crystal  symmetry  case  functional  remark  result
ZnLaPO  P4/nmm, no. 129  V_O defect  r²SCAN with HSE06 band edges  further charges may be stable  unpaired electron count at charge +2 0.00; unpaired electron count at charge +1 1
V6GeSb  Pm-3, no. 200  (111) face, top layer a half-occupied layer of Ge, then 3 V  r²SCAN  -  displacement of surface germanium atoms away from the middle of the slab -0.30 angstrom